crystal, symmetry, method, result
Na3OsBr8, C222, r2SCAN+rVV10, number of electrons in occupied 5d states per Os atom 6.1; barycentre of the filled part of the Os 5d band referenced to the Fermi energy -4.17 eV; number of electrons in occupied 4p states per Br atom 5.4; barycentre of the filled part of the Br 4p band referenced to the Fermi energy -2.18 eV
triclinic C₁₇H₁₆Cl₂N₂, "P1̄, no. 2", r2SCAN+rVV10, avg. Bader vol. (C) 10.2 Å3; avg. Bader vol. (H) 6.5 Å3; avg. Bader vol. (N) 16.2 Å3; avg. Bader vol. (Cl) 31.0 Å3